- bare W(110) slab, N atom (bonded to 2 H and C, and to W of the surface) of intact adsorbed BuNH2, surface coverage 0.88 nm⁻²: r²SCAN+rVV10 d_N-H 1.02 Å, d_N-C 1.49 Å, bond length between adsorbate N and surface W 2.29 Å, z coordinate relative to the highest non-hydrogen atom of the slab without adsorbate 2.4 Å
- AlN(10-10), with one NH2 on each top Al and one H on each top N, surface N atom (bonded to 2 H and Al, and to Zr of the adsorbate; 0.1 Å above the adsorbate-free surface's top heavy atom; one of 2 alike) beside intact adsorbed ZrCl4, coverage 1.08 per nm²: r²SCAN+rVV10 d_N-H 1.02 Å, d_N-Al 1.88 Å, nitrogen–zirconium bond distance to the adsorbate 2.37 Å